Simulation summary

Task: estimate the HSE result for the (100) surface of In6PSb5 [C2] (20.4 Å film).
Answer: electron affinity (EA) 4.09 eV

Task: estimate the WC result for a slab model of the (10$\bar{1}$0) surface of Zr$_6$Ga$_2$Al intermetallic (thickness: approx. 13 Å, indexing: ordered cell, substitution: In for outermost Ga).
Answer: work function φ 3.56 eV

Q: What does HSE give for the (001) surface of cubic NiSeS [P2$_1$3, #198] (8.5 Å thin film) (remark: doubtful)?
A: The theoretical VBM–CBM gap is 0.36 eV.

Q: What does N12 give for silicon-site zinc in chalcopyrite magnesium silicon arsenide [I$\bar{4}$2d, #122] (1 of 10 replaced)?
A: The ΔE$_{sub}$ is 1.63 eV.

Task: estimate the r²SCAN result for a neutral phosphorus self-interstitial in tetragonal La$_5$PSe$_4$ [I4/mmm, #139] (simulation box of 30 atoms).
Answer: displacement d$_{max}$ of the most displaced host atom 0.293 Å

Q: What does r²SCAN give for the (100) surface of orthorhombic TiCu$_4$ intermetallic [Pnma, #62] (8.9 Å thin film)?
A: The surface energy per unit area is 1.93 J/m2.

Q: What does GGA-PBEsol give for the (001) surface of monoclinic Au$_5$Cu$_2$ intermetallic [C2/c, #15] (7.3 Å thin film) (remark: doubtful: the cells may differ in a second way, such as a distortion that only some of them made, so their differences needn't come from the stated change)?
A: The work function φ is 5.01 eV.

Task: estimate the HSE result for a neutral Br vacancy in K3OBr [P4/mbm] (30-atom cell, from the pure elements) (remark: doubtful: it includes the strain energy of another functional's geometry).
Answer: formation enthalpy 4.29 eV

Q: What does HSE give for cubic IrPTe [P2$_1$3, #198]?
A: The formation enthalpy is -0.70 eV atom⁻¹.

Q: What does r2SCAN+SOC give for the (100) surface of orthorhombic ZrIrP (zirconium iridium phosphide) [Pnma, #62] (6.5 Å thin film) (remark: doubtful: it includes the strain energy of another functional's geometry)?
A: The surface energy per unit area is 2.38 J/m2.

Task: estimate the r²SCAN result for selenium-site bismuth (site 2 of 8) in triclinic V$_9$Se$_8$ (vanadium selenide) [P1, #1] (1 of 16 replaced).
Answer: ΔE$_{sub}$ 2.43 eV

Q: What does r²SCAN give for the (110) surface of AuSn5P4 [I4/mmm] (11.1 Å film)?
A: The surface energy per unit area is 0.43 J/m2.

Task: estimate the B3LYP result for orthorhombic Ca$_2$GeS$_4$ [Ama2, #40].
Answer: theoretical largest spacing between adjacent energy levels near the Fermi level 3.998 eV and theoretical energy gap between occupied and unoccupied states 3.998 eV

Task: estimate the HSE result for Co substituting for Fe in FeSb4 [C2] (1 in 6).
Answer: theoretical largest spacing between adjacent energy levels near the Fermi level 0.803 eV and theoretical energy gap between occupied and unoccupied states 0.000 eV

Q: What does HSE give for a neutral platinum vacancy in tetragonal Sc$_2$Rh$_4$Pt$_2$B (scandium rhodium platinum boride) [I4/mmm, #139] (36-atom cell, chemical potentials of the pure elements) (remark: doubtful: it includes the strain energy of another functional's geometry)?
A: The formation enthalpy is 2.92 eV.

Q: What does r2SCAN+SOC give for the (001) surface of cubic SrAuP (strontium gold phosphide) [P2$_1$3, #198] (9.8 Å thin film)?
A: The theoretical lowest direct band-gap energy E$_{dir}$ is 0.608 eV.

Q: What does r²SCAN give for neutral hydrogen in an interstitial position in tetragonal Sr$_3$BiS$_4$ (strontium bismuth sulfide) [I4/mmm, #139] (32-atom cell, chemical potentials of the pure elements) (remark: doubtful)?
A: The formation enthalpy is 0.14 eV.

Task: estimate the r2SCAN+D3(BJ)-ATM result for the (010) surface of Hf6C5O [C2/m] (9.8 Å film).
Answer: surface energy per unit area 4.62 J/m2

Q: What does r²SCAN give for the (10$\bar{1}$0) surface of hexagonal TiCoAl intermetallic [P6$_3$/mmc, #194] (7.2 Å thin film)?
A: The surface energy per unit area is 2.47 J/m2.

Task: estimate the GGA-PBEsol result for monoclinic AgTeSe$_4$ [P2/c, #13].
Answer: mean atomic volume 26.4 Å³/atom

Task: estimate the PET-OMAD-S (machine-learned potential) result for tetragonal Au$_4$Cu$_4$Sn intermetallic [I4/m, #87] (remark: doubtful: it relaxed to a cell whose proportions differ from the given one's by over 8%; without LO-TO splitting).
Answer: ω$_{max}$(Γ) 205 cm⁻¹

Q: What does DFT-LDA give for hexagonal CaZn$_2$Ga$_3$ intermetallic [P6/mmm, #191]?
A: The density of states within about 0.4 eV of the Fermi energy is 0.341 states/eV per atom.

Task: estimate the GGA-PBEsol result for trigonal GaSiO$_3$ [P$\bar{3}$1m, #162].
Answer: electron effective mass 0.39 m_e

Task: estimate the GAM result for lead-site antimony (next to 5 S and 1 Se) in tetragonal Pb$_3$S$_2$Se [P4/mmm, #123] (1 of 12 replaced) (remark: doubtful: it includes the strain energy of another functional's geometry).
Answer: ΔE$_{sub}$ 1.22 eV

Q: What does r2SCAN+D3(BJ)-ATM give for the (10$\bar{1}$0) surface of hexagonal Y$_3$PtIn$_3$Sn$_2$ intermetallic [P$\bar{6}$2m, #189] (13.0 Å thin film)?
A: The surface energy per unit area is 0.82 J/m2.

Q: What does HSE give for the (110) surface of tetragonal ordered Mg$_{0.5}$Zn$_{0.5}$Zr$_2$ [P4/mmm, #123] (8.9 Å thin film)?
A: The work function φ is 3.76 eV.

Task: estimate the r²SCAN result for titanium-site manganese (next to 8 Pt, 2 Ta and 2 Ti) in orthorhombic Ti$_2$TaPt$_3$ intermetallic [Imma, #74] (1 of 12 replaced) (remark: doubtful: the cells may be in different spin or electronic states, so their differences needn't come from the stated change).
Answer: density of states within about 0.4 eV of the Fermi energy 0.659 states/eV per atom, spin polarization near E$_F$ -6.04 % and total spin magnetic moment of the cell 0.525 μB

Task: estimate the r²SCAN result for the (0001) surface of hexagonal NbNi$_3$ intermetallic [P6$_3$/mmc, #194] (8.5 Å thin film).
Answer: surface energy per unit area 2.30 J/m2

Task: estimate the HSE result for rhombohedral Sn$_2$La$_3$BiPb$_2$O$_{12}$ [R3, #146].
Answer: theoretical VBM–CBM gap 3.23 eV

Task: estimate the HSE result for the (100) surface of tetragonal Ni$_2$AuCu intermetallic [I$\bar{4}$m2, #119] (7.3 Å thin film) (remark: doubtful).
Answer: work function φ 4.26 eV

Q: What does GGA-PBEsol give for a neutral antimony vacancy in hexagonal Y$_5$Sb$_3$ (yttrium antimonide) [P6$_3$/mcm, #193] (simulation box of 32 atoms)?
A: The density of states within about 0.4 eV of the Fermi energy is 0.872 states/eV per atom.

Q: What does optB88-vdW give for a neutral Hf vacancy in Hf6NO [R-3] (32-atom cell)?
A: The density of states within about 0.4 eV of the Fermi energy is 0.648 states/eV per atom.